atomic H adsorbed on Rh(111) precovered with 3.0 I per nm² (1.01 nm² cell) was studied in RPBE//rev-vdW-DF2 (remark: the same calculation in rev-vdW-DF2 missed its lab check on clean surfaces), where its formation energy (against H2(g)) equals -0.35 eV and its change in adsorption energy from the clean surface (positive if weaker) equals 0.03 eV. Within harmonic transition-state theory on RPBE//rev-vdW-DF2, the reaction Si2Cl6* → 2 SiCl3* on Si-terminated NbSi2(10-12) precovered with 3.9 CH3O per nm² (1.53 nm² cell) (remark: the surface itself rearranges; the layer rearranges into a higher form than its reference, and a lower one may exist; only an estimate, as no saddle converged; may be too fast, as any rise to the separated fragments isn't counted) is found to have a log10 of the reaction probability per collision from the gas (300 °C, if the layer doesn't block it) of -27.9.